DFT results

The (110) facet of tetragonal CeC<sub>2</sub> (slab thickness = 15.7 Å) was studied in DFT (LDA) (remark: doubtful: it includes the strain energy of another functional's geometry), where its surface energy equals 0.96 J/m2.

The (100) facet of SrIrBN (P4/nmm, #129) (slab thickness = 9.4 Å) was studied in DFT-r2SCAN, where its surface energy equals 1.64 J/m2.